Calculated properties

MgIn2ZnF6 (space group Fm-3m) was studied in GAM, where its static dielectric constant equals 51.1. Within HSE06, TlAgCd₂F₄Cl₂ (space group I4mm) (at 1 gigapascals) (remark: doubtful: it relaxed to a cell whose proportions differ from the given one's by over 8%) is found to have a lowest optical phonon at the zone centre (negative if imaginary) of -68.12 cm⁻¹. Within HSE06, AlInSbBi (space group Pmm2) (remark: without LO-TO splitting) is found to have a highest zone-center phonon frequency of 302 cm-1. CaMgGa₃ (space group I4̄m2) was studied in BEEF-vdW, where its formation energy equals -0.36 eV/atom. Cs₂TlInTe₂ (space group Pm) (1:1 superlattice) was studied in SevenNet-0 (machine-learned potential) (remark: doubtful: it relaxed to a cell whose proportions differ from the given one's by over 8%), where its bulk modulus equals 11 GPa. TaMoAs2 (space group Imm2) (+1% biaxial strain in the (100) plane) was studied in PET-OMAD-S (machine-learned potential), where its energy relative to the unstrained cell equals 2.537 meV/atom and its mean in-plane stress, positive in tension equals 2.357 GPa. Y₂Sc₂AlN₅ (space group R3m) (uniaxially strained by +2% along [11̄00], zero transverse strain) was studied in PBEsol, where its lowest optical phonon at the zone centre (negative if imaginary) equals 99.25 cm⁻¹. RuPdSi (space group F4̄3m) was studied in PBEsol, where its elastic constant C44 equals 42.36 GPa, its Drude plasma energy (mean over directions) equals 6.415 eV, its resistivity times mean free path, ρλ (mean over directions) equals 7.404 10⁻¹⁶ Ω m², its Poisson's ratio (Hill average) equals 0.357, its longitudinal speed of sound in a polycrystal equals 5.837 km/s and its transverse speed of sound in a polycrystal equals 2.756 km/s.